When Na4Ta3NbO12 in Im-3m is calculated with PBEsol (remark: doubtful), the electron effective mass m* is 0.39 m0. We ran PBEsol+D3 on C6H5I2N in P212121, orthorhombic and found that its electron effective mass m* is 1.71 m0. When SnO in Pmn21, orthorhombic (+6.75% shear deformation between [100] and [001]) is calculated with HSE06+D3(BJ), the electron effective mass m* is 0.34 m0. When β-TiAl2O5 (+2% [001] uniaxial strain) is calculated with r²SCAN, the electron effective mass m* is 2.44 m0. We ran r²SCAN on Zn4BeS3Se2 in R3m, rhombohedral and found that its electron effective mass m* is 0.19 m0. When AgLuO2 in P63/mmc, hexagonal (+1.12% shear deformation between [0001] and [1-100]) is calculated with r²SCAN, the electron effective mass m* is 0.52 m0. We ran r2SCAN+rVV10 on C3I3N3 in R-3c, rhombohedral and found that its electron effective mass m* is 1.19 m0. We ran TASK on AgYSe2 in C2/m, monoclinic (remark: doubtful) and found that its electron effective mass m* is 0.99 m0. When SrB2O3F2 in P31m is calculated with LDA, the electron effective mass m* is 0.50 m0. We ran rMS-RPBEl on C2H12Ga2N2 in P21/c, monoclinic (+1.5% shear deformation between [001] and [010]) and found that its electron effective mass m* is 1.08 m0. We ran HSE06 on R-Nb2O5 in C2/m (+2.4% uniaxial strain along [001], other dimensions held) and found that its electron effective mass m* is 0.74 m0. In experiments on Nb2O5 (α), the electron mass is 4 m_e (oxygen-deficient, n-type, Seebeck effect). We ran LDA on Pt2ZrS6 in C2/m, monoclinic and found that its electron effective mass m* is 0.86 m0. We ran LAK on NbCs2O3F in I4mm, tetragonal (remark: doubtful) and found that its electron effective mass m* is 0.50 m0. We ran LDA on ordered Ga0.25Sc0.75N in Imm2, orthorhombic and found that its electron effective mass m* is 0.51 m0. We ran HISS on alpha-NiMoO4 in C2/m (+0.8% biaxial strain in the (001) plane) and found that its electron effective mass m* is 3.62 m0. We ran WC on Ga3Sr3Si2SbO14 in P321, trigonal and found that its electron effective mass m* is 0.42 m0. We ran PBEsol on AlAsO4 in C2221, orthorhombic (biaxially strained by -1% in the (001) plane) and found that its electron effective mass m* is 0.55 m0. When BaSrH2Br4 in P1 (P1 order with 67% unlike pairs) is calculated with LDA (remark: doubtful), the electron effective mass m* is 0.78 m0. When wolframite-type GaTaO4 in P2/c (+2% biaxial strain in the (010) plane) is calculated with HSE06, the electron effective mass m* is 0.85 m0. When LiCdI3 in C2/m is calculated with rev-vdW-DF2, the electron effective mass m* is 0.33 m0. When Bi2Te3 in P-3m1, trigonal (biaxially strained by +2% in the (0001) plane) is calculated with PBEsol+D3(BJ), the electron effective mass m* is 0.11 m0. In the lab, unstrained Bi2Te3 (tetradymite, R-3m) shows an electron mass of 0.58 m_e (density-of-states). We ran r²SCAN on ordered Sn0.25Ge0.75Se0.75Te0.25 in Pm, monoclinic (remark: doubtful) and found that its electron effective mass m* is 0.50 m0. When C10H10F6ClN2P in C2/m, monoclinic is calculated with LDA (remark: doubtful), the electron effective mass m* is 3.92 m0. When CdRb4As2 in R-3m, rhombohedral is calculated with r²SCAN, the electron effective mass m* is 0.26 m0. We ran HSE06 on ordered MgSb0.5As1.5 in Cmc21, orthorhombic (at a pressure of 0.5 GPa) and found that its electron effective mass m* is 0.37 m0. When PbRbBr3 in Pnma, orthorhombic is calculated with PBEsol, the electron effective mass m* is 0.57 m0. When a 2D sheet of ordered W0.5Mo0.5S1.5Se0.5 (+2% in-plane uniaxial strain perpendicular to the shortest lattice vector, other dimensions fixed) is calculated with r²SCAN, the electron effective mass m* is 0.36 m0. When ScCa2SbO6 in Fm-3m, cubic is calculated with r²SCAN, the electron effective mass m* is 0.40 m0. We ran mTASK on CaZrIrAl in F-43m and found that its electron effective mass m* is 0.30 m0. When ordered SnCd2Se1.5Te1.5 in Cm, monoclinic is calculated with GLLB-SC, the electron effective mass m* is 0.40 m0. When Rh3Li2NaTe6 in R-3, rhombohedral is calculated with TASK, the electron effective mass m* is 0.48 m0. We ran rev-vdW-DF2 on γ-GaSe in R3m, rhombohedral (ε = +1.5% along [11-20], all other strain components zero) and found that its electron effective mass m* is 0.09 m0. Measurements on unstrained GaSe (phase not stated) find an electron mass of 1.6 m_e (along c).